DFT results

Formula & Case & Theory & Remark & Closest Zn(ads)–Mo(surf) contact [Å] & Closest C(ads)–Mo(surf) contact [Å] & Closest H(ads)–Mo(surf) contact [Å] & max. Zn-C bond length (adsorbate) [Å] & C–C bond length in the adsorbate [Å] & Adsorbate C–H bond length [Å] \\
\hline
Zn(C$_2$H$_5$)$_2$ adsorbed on O-precovered Mo(110) with 10.7 O atoms per nm² & periodic surface cell of 1.12 square nanometres & rev-vdW-DF2 & an adsorbed state may be short-lived; the layer has a lower arrangement that the search missed & 2.75 & 2.41 & 2.06 & 2.13 & 1.52 & 1.15 \\